PBE+D3(BJ) gives CdHgBr₂I₂ (P-4m2) a Hill shear modulus of 4.95 GPa, a VRH-averaged elastic modulus E of 13.33 GPa, a C11 of 31.54 GPa, a C12 of 5.21 GPa and a C13 of 11.56 GPa.
PET-OMat-S+D3(BJ) (machine-learned potential) gives CsNaPb₂Br₆ (cesium sodium lead bromide) (P4/mmm) a Hill shear modulus of 8.54 GPa, a VRH-averaged elastic modulus E of 22.32 GPa, a C11 of 45.72 GPa, a C12 of 7.18 GPa, a C13 of 5.50 GPa and a C33 of 44.71 GPa.
Stillinger-Weber (force field) predicts that Cd₃SeTe₂ (P3m1) has a Hill shear modulus of 22.73 GPa, a VRH-averaged elastic modulus E of 58.53 GPa, a C11 of 78.46 GPa, a C12 of 31.11 GPa, a C13 of 28.17 GPa and a C33 of 81.80 GPa.
PET-OMat-S (machine-learned potential) gives SnGe4S2Se3 (R3m) a Hill shear modulus of 19.61 GPa, a VRH-averaged elastic modulus E of 49.36 GPa, a C11 of 77.56 GPa, a C12 of 22.00 GPa, a C13 of 25.83 GPa and a C33 of 32.43 GPa.
PET-OMat-S (machine-learned potential) gives C40 tungsten disilicide a Hill shear modulus of 129.9 GPa, a VRH-averaged elastic modulus E of 324.1 GPa, a C11 of 395.9 GPa, a C12 of 84.41 GPa, a C13 of 150.6 GPa and a C33 of 368.9 GPa. Experimentally, WSi2 (I4/mmm) has a shear modulus of 204 GPa and a Young's modulus of 468 GPa.
PET-OMat-S+D3(BJ) (machine-learned potential) gives W₄Se₇Te (Cm) a Hill shear modulus of 34.86 GPa, a VRH-averaged elastic modulus E of 86.00 GPa and an isotropic Poisson ratio (VRH) of 0.233.
r²SCAN+rVV10 gives zincblende indium phosphide (F-43m) a Hill shear modulus of 34.25 GPa, a VRH-averaged elastic modulus E of 88.26 GPa, a C11 of 98.58 GPa, a C12 of 54.93 GPa and a C44 of 46.34 GPa. Measurements on InP (F-43m) find a shear modulus of 34 GPa, a Young's modulus of 86 GPa, a C11 of 102.2 GPa (zinc blende, 300 K), a C12 of 57.6 GPa (cubic ZnS structure) and a C44 of 44.2 GPa (zinc-blende, single crystal, 298 K, average of three measurements, ultrasound velocity).
MACE-MPA-0 (machine-learned potential) gives Hf₃Nb₂O₁₀ (hafnium niobium oxide) (I4/mmm) a Hill shear modulus of 96.70 GPa, a VRH-averaged elastic modulus E of 259.1 GPa, a C11 of 403.1 GPa, a C12 of 292.5 GPa, a C13 of 123.3 GPa and a C33 of 542.1 GPa.